DFT results

According to r²SCAN+rVV10, the reaction [C4H10O3P]H* + Hf(OtBu)4 → [C4H10O3P]Hf(OtBu)3* + tBuOH (Hf(OtBu)4 = tetrakis(tert-butoxo)hafnium) at a full inhibitor layer of butylphosphonic acid (bound by BuPO3H2 → PC4H10O3* + ½ H2; 5.7 per nm²) on bare Ru(0001) (1.57 nm² cell) (remark: not checked against measurements; from a constrained structure, not a true saddle; its electronic state is in doubt; the reference layer relaxed to a lower form) has an apparent activation energy relative to the separated reactants of 4.27 eV and an activation barrier relative to the adsorbed state of 5.05 eV. According to optB88-vdW//r²SCAN+rVV10, the reaction Mo(NtBu)2(NMe2)2 → Mo(NtBu)2(NMe2)* + NMe2* (Mo(NtBu)2(NMe2)2 = bis(tert-butylimido)bis(dimethylamido)molybdenum) at a full inhibitor layer of acetic acid (bound by AcOH → C2H3O* + O* + ½ H2; 3.9 per nm²) on bare Mo(110) (1.54 nm² cell) (remark: not checked against measurements; from a constrained structure, not a true saddle) has an apparent activation energy relative to the separated reactants of 0.91 eV, an activation barrier relative to the adsorbed state of 2.12 eV and a shift of the transition-state energy by the inhibitor, inhibited less uninhibited surface, each at its best site of 4.93 eV. According to HSE06-D3(BJ)//r²SCAN+rVV10, the reaction O-[C3H9Si]* + MoO2Cl2 → O-MoOCl2(O[C3H9Si])* at a full inhibitor layer of (dimethylamino)trimethylsilane (bound by SiMe3(NMe2) + H* → SiC3H9* + C2H7N; 2.0 per nm²), less one molecule per cell, on β-Si3N4(0001) surface with OH and NH densities of 6.0 and 6.0 nm⁻², respectively (cell footprint 1.50 nm²) (remark: not checked against measurements; an unconfirmed saddle; the slab has a lower form) has an apparent activation energy relative to the separated reactants of 1.88 eV and an activation barrier relative to the adsorbed state of 2.75 eV. At the r²SCAN+rVV10 level, the reaction O-H* + Ru(acac)3 → O-Ru(acac)2* + Hacac (Ru(acac)3 = tris(acetylacetonato)ruthenium) at a full inhibitor layer of (dimethylamino)trimethylsilane (bound by SiMe3(NMe2) + H* → SiC3H9* + C2H7N; 2.8 per nm²) on amorphous SiO2 with 4.1×10¹⁴ OH/cm² (cell footprint 1.45 nm²) (remark: not checked against measurements; from a constrained structure, not a true saddle; one patch of a glass that a learned potential made; the slab has a lower form) shows an apparent activation energy relative to the separated reactants of 2.85 eV.